First-principles data

AgCu2Sn [Fm-3m], +3% biaxial strain in the (111) plane by LDA (VWN) -> mean density of states in a window of roughly ±0.2 eV centred on EF 0.244 states/eV per atom, mean Fermi velocity ⟨vF⟩ 10.61 10⁵ m/s